Computed values

We ran CHGNet 0.3.0 (machine-learned potential) on Sr2RuO2S2 (I4/mmm) (+1.5% biaxial strain in the (110) plane, other dimensions held) and found that its ΔE vs. the undeformed cell is 3.163 meV per atom and its mean in-plane normal stress in the tension-positive convention is 1.749 GPa.